DFT results

O-decorated asymmetric Σ75 (3 -4 0)/(2 -11 10) GB (52.2°) in fcc Rh (minimum-energy arrangement found, solute density 3.69 atoms nm⁻²) was studied in RPBE (remark: not checked against measurements; the solute changed the boundary's structure; a lower structure may exist), where its mean E_seg per solute from the lowest-energy site in bulk Rh, negative if bound equals -1.76 eV.